{"compound": "orthorhombic Al2In2NAs3", "space_group": "Pmm2, No. 25", "system": "under uniaxial strain of -1% in the [001] direction", "method": "DFT (PBEsol)", "density of states within about 0.2 eV of the Fermi level [states/eV per atom]": 0.030, "energy relative to the unstrained cell [meV/atom]": 0.342, "uniaxial stress, positive in tension [GPa]": -0.498}
{"compound": "tetragonal RuW6Ta", "space_group": "P4/mmm, No. 123", "method": "DFT (LDA)", "density of states within about 0.2 eV of the Fermi level [states/eV per atom]": 0.721}
{"compound": "orthorhombic Co5RuW2", "space_group": "Amm2, No. 38", "system": "under uniaxial strain of +1.5% in the [010] direction", "method": "DFT (r2SCAN)", "density of states within about 0.2 eV of the Fermi level [states/eV per atom]": 0.857, "energy relative to the unstrained cell [meV/atom]": 3.428, "uniaxial stress, positive in tension [GPa]": 6.002}
{"compound": "monoclinic Hg3Pd4Ta2", "space_group": "C2/m, No. 12", "system": "at the lattice parameters of Ta2Pd4Au3", "method": "DFT (LDA)", "density of states within about 0.2 eV of the Fermi level [states/eV per atom]": 0.567}
{"compound": "monoclinic NiPdFeMn", "space_group": "P2/m, No. 10", "method": "DFT (r2SCAN)", "remark": "not the ground state", "density of states within about 0.2 eV of the Fermi level [states/eV per atom]": 0.607, "mean Fermi velocity [10⁵ m/s]": 3.775, "spin polarisation near the Fermi level [%]": -57.64, "shear modulus (Hill average) [GPa]": 62.08, "Young's modulus (Hill average) [GPa]": 164.2, "largest spin moment on one atom [μB]": 3.989}
{"compound": "orthorhombic Sc2LaSi4", "space_group": "Immm, No. 71", "method": "vdW-DF-C09", "density of states within about 0.2 eV of the Fermi level [states/eV per atom]": 0.444}
{"compound": "tetragonal Au3V2", "space_group": "I4/mmm, No. 139", "method": "DFT (r2SCAN)", "density of states within about 0.2 eV of the Fermi level [states/eV per atom]": 0.924}
{"compound": "rhombohedral NbCrO3", "space_group": "R-3c, No. 167", "method": "LDA+U", "density of states within about 0.2 eV of the Fermi level [states/eV per atom]": 0.549, "spin polarisation near the Fermi level [%]": 57.07, "largest spin moment on one atom [μB]": 3.986}
{"compound": "orthorhombic La3PbTe4", "space_group": "Cmmm, No. 65", "method": "DFT (PBEsol)", "density of states within about 0.2 eV of the Fermi level [states/eV per atom]": 0.693}
{"compound": "tetragonal InPt3", "space_group": "I4/mmm, No. 139", "method": "HSE12s", "density of states within about 0.2 eV of the Fermi level [states/eV per atom]": 0.562, "mean Fermi velocity [10⁵ m/s]": 5.242, "shear modulus (Hill average) [GPa]": 48.56, "Young's modulus (Hill average) [GPa]": 135.4, "elastic constant C11 [GPa]": 259.8, "elastic constant C12 [GPa]": 166.7}
{"compound": "CuPbOS", "space_group": "P4/nmm", "method": "DFT (r2SCAN)", "remark": "doubtful: the average over energy may be far from the value at the Fermi level itself, and can even change the other way", "density of states within about 0.2 eV of the Fermi level [states/eV per atom]": 0.484}
{"compound": "BaIrO2", "space_group": "Cmcm", "method": "HSE12s", "density of states within about 0.2 eV of the Fermi level [states/eV per atom]": 0.362}